## amorphous InGaZnO4, O atom (neighbours Zn at 1.97 Å (which has 4 O), Zn at 1.98 Å (4 O), In at 2.09 Å (5 O), Zn at 2.27 Å (4 O); 2.37 Å from the defect) at an O vacancy (charge 0; the missing O was bonded to 1 In and 3 Zn; nearest metals Zn at 1.7 Å, Zn at 1.9 Å, In at 2.0 Å, Zn at 2.5 Å and Ga at 3.5 Å)
LAK ΔSCF on r²SCAN geometries results
remark: not checked against measurements; a learned potential made the glass; it may ionize in a larger cell
O 1s core-level binding energy shift relative to the O average in the defect-free film: -0.41 eV

## monoclinic HfO2(001) on amorphous SiO2, O atom (bonded to 1 Si at 1.59 Å and 1 Hf at 1.99 Å with an angle of 130°; bonded to the added Hf; 1.9 Å into the amorphous SiO2 from the interface) at interstitial Hf (charge +4; 1.4 Å into the amorphous SiO2 from the interface) in a stack
HSE06 ΔSCF results
remark: atoms' shifts narrowly missed their lab check; one small model of the interface; includes a wider rearrangement of the stack; atoms move off their sites
XPS binding-energy shift of O 1s from the same atom's defect-free value: 0.37 eV